{"formula": "Ta2Ba3S7", "sg": "I4/mmm", "xc": "r²SCAN", "crystal elongation from the Wulff construction": 1, "flatness of the Wulff polyhedron": 1.34, "percentage of total facet area from the dominant form in the equilibrium morphology [%]": 39, "average surface energy γ_avg of the Wulff particle [J/m2]": 0.48, "formation energy ΔE_f for a 5 nm crystallite [eV/atom]": -1.737, "sphericity of the Wulff shape": 0.88}
{"formula": "Sb2PSe2", "sg": "C2/m", "xc": "r²SCAN+D4", "crystal elongation from the Wulff construction": 1.1, "flatness of the Wulff polyhedron": 1.81, "percentage of total facet area from the dominant form in the equilibrium morphology [%]": 41, "average surface energy γ_avg of the Wulff particle [J/m2]": 0.36, "formation energy ΔE_f for a 5 nm crystallite [eV/atom]": -0.083, "sphericity of the Wulff shape": 0.86}
{"formula": "AuNb2Se6", "sg": "C2/m", "xc": "r²SCAN+rVV10", "crystal elongation from the Wulff construction": 1.28, "flatness of the Wulff polyhedron": 2.63, "percentage of total facet area from the dominant form in the equilibrium morphology [%]": 55, "average surface energy γ_avg of the Wulff particle [J/m2]": 0.371, "formation energy ΔE_f for a 5 nm crystallite [eV/atom]": -0.610, "sphericity of the Wulff shape": 0.74}
{"formula": "Sr2Pt2In", "sg": "C2/c", "xc": "r²SCAN+rVV10", "crystal elongation from the Wulff construction": 1.03, "flatness of the Wulff polyhedron": 1.01, "percentage of total facet area from the dominant form in the equilibrium morphology [%]": 16, "average surface energy γ_avg of the Wulff particle [J/m2]": 1.00, "formation energy ΔE_f for a 5 nm crystallite [eV/atom]": -0.702, "sphericity of the Wulff shape": 0.96}
{"formula": "AuHf2", "sg": "I4/mmm", "xc": "r²SCAN", "crystal elongation from the Wulff construction": 1, "flatness of the Wulff polyhedron": 1.23, "percentage of total facet area from the dominant form in the equilibrium morphology [%]": 47, "average surface energy γ_avg of the Wulff particle [J/m2]": 1.874, "formation energy ΔE_f for a 5 nm crystallite [eV/atom]": -0.161, "sphericity of the Wulff shape": 0.95}
{"formula": "orthorhombic lithium magnesium nitride", "xc": "r²SCAN", "crystal elongation from the Wulff construction": 1.09, "flatness of the Wulff polyhedron": 1.04, "percentage of total facet area from the dominant form in the equilibrium morphology [%]": 50, "average surface energy γ_avg of the Wulff particle [J/m2]": 0.99, "formation energy ΔE_f for a 5 nm crystallite [eV/atom]": -0.688, "sphericity of the Wulff shape": 0.863}
{"formula": "Sr3AlAs3", "sg": "Cmce", "xc": "r²SCAN+rVV10", "crystal elongation from the Wulff construction": 1.23, "flatness of the Wulff polyhedron": 1.043, "percentage of total facet area from the dominant form in the equilibrium morphology [%]": 35, "average surface energy γ_avg of the Wulff particle [J/m2]": 0.65, "formation energy ΔE_f for a 5 nm crystallite [eV/atom]": -1.117, "sphericity of the Wulff shape": 0.85}
{"formula": "Mn2ScB2", "sg": "I4/mmm", "xc": "r²SCAN", "crystal elongation from the Wulff construction": 1.04, "flatness of the Wulff polyhedron": 1, "percentage of total facet area from the dominant form in the equilibrium morphology [%]": 42, "average surface energy γ_avg of the Wulff particle [J/m2]": 2.26, "formation energy ΔE_f for a 5 nm crystallite [eV/atom]": -0.291, "sphericity of the Wulff shape": 0.94}
{"formula": "Rh8Ni", "sg": "I4/mmm", "xc": "r²SCAN", "crystal elongation from the Wulff construction": 1, "flatness of the Wulff polyhedron": 1.01, "average surface energy γ_avg of the Wulff particle [J/m2]": 2.29, "formation energy ΔE_f for a 5 nm crystallite [eV/atom]": 0.279, "sphericity of the Wulff shape": 0.94}
{"formula": "Cu7Si", "sg": "Fm-3m", "xc": "r²SCAN", "crystal elongation from the Wulff construction": 1, "flatness of the Wulff polyhedron": 1, "average surface energy γ_avg of the Wulff particle [J/m2]": 1.52, "formation energy ΔE_f for a 5 nm crystallite [eV/atom]": 0.102, "sphericity of the Wulff shape": 0.93, "contribution of {100} to the surface area of the equilibrium crystal shape (ECS) [%]": 16.9}
{"formula": "CsYCdSe3", "sg": "Cmcm", "xc": "r²SCAN+rVV10", "crystal elongation from the Wulff construction": 1.11, "flatness of the Wulff polyhedron": 1.368, "percentage of total facet area from the dominant form in the equilibrium morphology [%]": 39, "average surface energy γ_avg of the Wulff particle [J/m2]": 0.46, "formation energy ΔE_f for a 5 nm crystallite [eV/atom]": -1.492, "sphericity of the Wulff shape": 0.88}
{"formula": "CoFeP", "sg": "Pnma", "xc": "r²SCAN", "crystal elongation from the Wulff construction": 1, "flatness of the Wulff polyhedron": 1.04, "percentage of total facet area from the dominant form in the equilibrium morphology [%]": 50, "average surface energy γ_avg of the Wulff particle [J/m2]": 1.73, "formation energy ΔE_f for a 5 nm crystallite [eV/atom]": -0.283, "sphericity of the Wulff shape": 0.94}